bond scission in Ta(NH)F3* to give TaF3* and NH* on the N-terminated ε-TaN(10-11) slab; rev-vdW-DF2 (remark: the saddle has no imaginary mode on a rigid slab); d_TS(Ta-N), breaking bond: 2.99 Å; net charge on the adsorbate at the saddle point (Bader partitioning): -0.96 e; ΔZPE‡ (forward): -0.05 eV